Simulation summary

At the DFT (r2SCAN) level, Ba2VS4 (space group Pnma) shows an E_form of -1.90 eV per atom.